LaFeIn2 (Cmmm)
functional: PBEsol
mean density of states in a window of roughly ±0.2 eV centred on EF: 1.075 states/eV per atom
spin polarization around the Fermi energy: -35.94 %
largest local magnetic moment (spin contribution): 2.098 μ_B

Al3FeY2 (#166)
functional: r2SCAN+rVV10
mean density of states in a window of roughly ±0.2 eV centred on EF: 0.742 states/eV per atom
spin polarization around the Fermi energy: -18.19 %
largest local magnetic moment (spin contribution): 2.781 μ_B

Al3NiN (Pm-3m), on the lattice of Fe3NiN
functional: LDA
mean density of states in a window of roughly ±0.2 eV centred on EF: 0.238 states/eV per atom
largest local magnetic moment (spin contribution): 0.000 μ_B

Pb3Si (#160), at the lattice parameters of Sn3Si
functional: PBE
mean density of states in a window of roughly ±0.2 eV centred on EF: 0.244 states/eV per atom

GaMg4Sb (#166)
functional: r²SCAN
remark: doubtful
mean density of states in a window of roughly ±0.2 eV centred on EF: 0.140 states/eV per atom

tetragonal LaC2 (I4/mmm)
functional: PBEsol
mean density of states in a window of roughly ±0.2 eV centred on EF: 0.326 states/eV per atom
mean carrier speed at the Fermi energy: 7.481 10⁵ m/s

Ge2In3 (#166)
functional: optB88-vdW
mean density of states in a window of roughly ±0.2 eV centred on EF: 0.474 states/eV per atom

BiO6Ru2Sc (#146)
functional: PBE+U
mean density of states in a window of roughly ±0.2 eV centred on EF: 0.587 states/eV per atom
spin polarization around the Fermi energy: -46.14 %
largest local magnetic moment (spin contribution): 0.684 μ_B

ferrite (iron)
functional: PBE
mean density of states in a window of roughly ±0.2 eV centred on EF: 0.966 states/eV per atom
mean carrier speed at the Fermi energy: 3.999 10⁵ m/s
spin polarization around the Fermi energy: 46.27 %
GH: 84.31 GPa
Hill Young's modulus EH: 221.4 GPa
c11: 287.2 GPa
observed: shear modulus 82 GPa (polycrystal, electrolytic), Young's modulus 211 GPa (ferrite (bcc), 293 K, dynamic technique), C11 237 GPa (α, bcc, single crystal, 298 K)

Cu2Pt (#225), at the lattice parameters of PtAl2
functional: PBEsol
remark: doubtful
mean density of states in a window of roughly ±0.2 eV centred on EF: 0.453 states/eV per atom

CoCu (P3m1), -0.75% biaxial strain in the (0001) plane
functional: WC
mean density of states in a window of roughly ±0.2 eV centred on EF: 0.708 states/eV per atom
spin polarization around the Fermi energy: -51.19 %
largest local magnetic moment (spin contribution): 1.638 μ_B

Zr2VW3 (Cmmm), on the lattice of Ta2VW3
functional: PBEsol
mean density of states in a window of roughly ±0.2 eV centred on EF: 0.971 states/eV per atom